The S(N)–Mg(Al) center in wurtzite AlN (charge 0, atom: Al with 3 N at 1.85 to 1.87 Å and 1 S at 2.19 Å, 2.2 Å from the defect) was studied in r2SCAN ΔSCF (remark: such values missed their lab check, which had only other elements), where its ΔBE(Al 2p) vs. defect-free bulk equals 0.20 eV, its initial-state term of ΔEB(Al 2p) (defective minus perfect crystal) equals 0.29 eV and its ΔEB(Al 2p) due to final-state effects (vs. the pristine host) equals -0.09 eV.